Computed values

Cl/Si(100)-(2×1) (1 ML, one Cl per dimer atom), reacted Cl2 (split into 2 × Cl (on Si)), surface coverage 0.85 nm⁻² by r2SCAN on r2SCAN+rVV10 geometries (remark: other products may be lower) -> adsorbate-induced VL shift vs. the surface before adsorption -0.06 eV
β-Ga2O3, N_O-F_O complex, charge +1, spin 1/2, on the O site with 3 Ga at a mean 1.91 Å and the O site with 3 Ga at a mean 1.87 Å, about C1 symmetry, nucleus: Ga with 3 O at 1.83 to 1.86 Å and 1 N at 1.90 Å, 1.9 Å from the atom with the most spin by r2SCAN on HSE06 geometries -> e²qQ/h for ⁶⁹Ga 13.7 MHz, site spin magnetisation (Voronoi-cell integration) -0.004 electrons
a shorted capacitor of wurtzite Al0.67Sc0.33N (0001) between Pt(111) electrodes, 8 cation planes thick, ordered alloy with zigzag chains of the rarer cation, fcc Pt strained to fit the film, abrupt single-domain model, with 2/3 N added for each outermost cation at its top interface by LDA on r2SCAN+rVV10 geometries (remark: not checked against measurements; an electrode reconstructed) -> ΦBn(P↑) − ΦBn(P↓), averaged over both interfaces -0.20 eV, energy asymmetry between the polar states, E(Pup) − E(P_down) -0.67 J/m²
single Mn atom on freestanding 1H-WS2 monolayer with one S vacancy in the top S layer, initial adsorption site, atom arriving from below by r2SCAN+rVV10 (remark: this method missed its lab check) -> z coordinate relative to the sheet's mid-plane -3.34 Å
unfunctionalized hexagonal La2O3(0001), reaction La(HCOO)2* + HCOOH(g) → La(HCOO)3* + H* (on O) at a top La atom (originally bonded to 6 O), 1.20 nm² surface cell by HSE06-D3(BJ)//r2SCAN+rVV10 (remark: not checked against measurements) -> reaction energy of the ligand's uptake -2.20 eV
Sb–Cs pair (neutral atoms, isolated), lowest-lying state found, unrestricted orbitals by scalar-relativistic r2SCAN -> ⟨S²⟩ at 1.4 Å 0.00, ⟨S²⟩ at 1.5 Å 0.00, ⟨S²⟩ at 1.6 Å 0.00, ⟨S²⟩ at 1.8 Å 0.00, ⟨S²⟩ at 2 Å 0.00, ⟨S²⟩ at 2.2 Å 0.00
reaction Rh(acac)(cod)* + O* → Rh(cyclo[CH2CH2CHCHCH2CHCHCH])(acac)* + OH* on Rh(211), acac: acetylacetonate, cod: 1,5-cyclooctadiene by RPBE//rev-vdW-DF2 (remark: this method puts whole depositions too far uphill) -> energy of reaction with all species adsorbed separately -1.24 eV
substitutional nitrogen impurity (N_O) in an amorphous oxide of In and Ga in the atomic ratio 3:1, where the host O had bonds of 1.91 Å to Ga and 2.20, 2.21 and 2.33 Å to In, Fermi level at the bottom of the conduction band, with respect to 1/2 N2 and 1/2 O2 by HISS (remark: a learned potential made the glass; not checked against measurements, and a related check on crystals missed; one site in one model) -> E_f (q = +1) 5.31 eV, E_f (q = -1) 3.43 eV
the gas-phase ion-pair formation e⁻ + TiCl(NH2)2 → Ti(NH2)2⁺ + Cl⁻ + e⁻ by r2SCAN-D4//ωB97X-D3(BJ) (remark: not checked against measurements) -> 0 K thermochemical threshold energy 7.91 eV
2,2,6,6-tetramethyl-3,5-heptanedione (enol) adsorbed on α-cristobalite SiO2(101) with 2.4 OSiMe3 and 2.4 OH per nm², coverage 0.61 per nm², intact by ωB97M-V//r2SCAN+rVV10 (remark: not checked against measurements; one of several forms of this termination) -> adsorption energy, negative when adsorption is favourable -0.92 eV
SiI3CH3 surface species on a NbSi2(10-12) slab with silicon termination by r2SCAN+rVV10//rev-vdW-DF2 (remark: the same calculation in rev-vdW-DF2 missed its lab check; an adsorbed state has a lower form, perhaps behind a barrier) -> surface binding energy of the adsorbate, Eb (negative if bound) -0.78 eV, E_f (vs. CH4(g), SiH4(g), HI(g), H2(g)) -2.81 eV
Ti_W + H adatom pair in a suspended 2H-WSe2 monolayer by dielectric-dependent range-separated hybrid r2SCAN (remark: the same atoms are lower as another defect; such values missed their lab check) -> E(0/-) - E_VBM 0.96 eV, E_CBM - E(0/-) 1.61 eV, defect level ε(0/-1) with respect to the vacuum level -4.80 eV
WSi2 in I4/mmm, No. 139, Co_Si defect, rich limits from the elemental reference phases or the onset of spontaneous vacancy formation, neglecting secondary compound phases by PBEsol on r2SCAN geometries (remark: not checked against measurements; may not be converged with the cell's size; the lone guest isn't fully relaxed) -> dissolution energy of Co from bulk Co (W-rich) 1.39 eV, dissolution energy of Co from bulk Co (Si-rich) 2.06 eV
*SiH2F → *SiH2 + *F over Mo(110) by harmonic transition-state theory on r2SCAN+rVV10//rev-vdW-DF2 (remark: the same calculation in rev-vdW-DF2 missed its lab check on barriers) -> log₁₀ of the forward rate constant kf (s⁻¹) at 200 °C 2.7, log₁₀ of the forward rate constant kf (s⁻¹) at 300 °C 4.3, log₁₀ of the forward rate constant kf (s⁻¹) at 400 °C 5.5, log₁₀(k_−1/s⁻¹), reverse step, per site with θ = 1 for each reacting adsorbate, T = 300 °C 5.4
clean Cu(111) single-crystal surface, ordered monolayer of the phosphonic acid C4H11O3P (R-PO(OH)2 → RPO3H* + ½ H2, R = butyl), Γ = 5.21 molecules nm⁻², 2/cell by BEEF-vdW on rev-vdW-DF2 geometries (remark: not checked against measurements) -> grafting energy per molecule from the vapour onto the ungrafted surface (favourable when negative) -0.94 eV, substrate workfunction (WF) before SAM deposition 4.99 eV
unpassivated, adsorbate-free Si(001) surface, 2×1, reaction BH3(g) → BH2* + H* (dissociative adsorption; BH2 goes to the Sn atom and H to the Si atom) at the two atoms of one dimer (bare Si and bare Sn), 2.36 nm² surface cell by HSE06-D3(BJ)//r2SCAN+rVV10 (remark: not checked against measurements) -> binding energy before reaction (negative if bound) -1.59 eV, reaction energy relative to the separated reactants -1.60 eV
hydroxylated (-111) surface of monoclinic HfO2 with 2.3 terminal and 2.3 bridging OH groups per nm², C atom (bonded to H, N and C) of intact adsorbed pyrrole, surface coverage 0.76 nm⁻² by PBEsol ΔSCF on r2SCAN+rVV10 geometries (remark: not checked against measurements) -> core-level C 1s binding-energy shift (relative to C bonded to H, N and C in gaseous pyrrole) -0.52 eV
gas-phase dissociation BMe2(OAc) → BMe(OAc) + CH3 by r2SCAN-D4//ωB97X-D3(BJ) (remark: not checked against measurements) -> bond dissociation energy at 0 K 3.22 eV
rutile-type TiO2 with 2 substitutional Al on the Ti sublattice and 1 vacancy on the O sublattice per 8-formula-unit cell, monodomain (110) epilayer, +2% biaxial strain, most stable arrangement identified, sp. gr. Cm, ideal rutile crystal axes a ≤ b, constant-strain conditions at 0 K by PBEsol (remark: the same calculation in r2SCAN+rVV10 missed its lab check; the cell is polar, so this may be a frozen ferroelectric's response; r2SCAN+rVV10 missed a lab check of how strain shifts anatase's soft mode; undoped rutile TiO2 comes out much too soft) -> out-of-plane polarization change ΔP⊥ under a field of 1 MV/cm applied in the softer sense 4.06 μC/cm2, out-of-plane Wst at 1 MV/cm (softer field polarity) 2.18 J/cm³
tetragonal SrTiO3, Cu_Ti defect, charge -1, spin 1, about C1 symmetry, nucleus: Ti with 6 O at 1.87 to 2.04 Å, 3.85 Å from the atom with the most spin, mean of 3 alike by PBEsol on HSE06 geometries (remark: not checked against measurements; some of the distortion may be the host's own) -> CQ(⁴⁷Ti) 3.84 MHz
gas-phase dissociation RuMeF2 → RuMeF + F by B2GP-PLYP-D3(BJ)//ωB97X-D3(BJ) (remark: not checked against measurements) -> bond dissociation energy at 0 K 4.68 eV
bare α-Al2O3(0001), C atom (bonded to 3 H and Al, and to Al of the surface; one of 2 alike) of intact adsorbed AlMe2Cl, coverage 0.73 per nm² by HSE06 ΔSCF on r2SCAN+rVV10 geometries (remark: its lab check passed, but had no case like this) -> C 1s core-level binding energy (CLBE, from the surface's pre-adsorption vacuum level, aligned to one measured peak) 289.54 eV
an isolated pair of neutral Y and Lu atoms, lowest electronic state found, spin-unrestricted by scalar-relativistic r2SCAN -> N↑ − N↓ at 0.35 Å separation 2, N↑ − N↓ at 0.4 Å separation 2, N↑ − N↓ at 0.45 Å separation 2, N↑ − N↓ at 0.5 Å separation 2, N↑ − N↓ at 0.6 Å separation 2, N↑ − N↓ at 0.7 Å separation 2
amorphous InGaZnO4 of low density (5.53 g/cm³), O atom (bonded to 2 In and 1 Zn; 3.95 Å from the defect) at an O vacancy holding two H (charge +2; as one H on metal and a hydroxyl; the missing O was bonded to 2 In and 1 Zn; nearest metals In at 2.1 Å, In at 2.1 Å, Zn at 2.6 Å, Zn at 3.6 Å and Zn at 3.6 Å) by HSE06 on r2SCAN geometries (remark: such values missed their lab check; a learned potential made the glass) -> ¹⁷O C_Q 5.30 MHz